Simulation summary

Crystal	Space group	Functional	Calculated minimum direct band gap [eV]
LiPd2F5	I41/amd	r²SCAN	1.54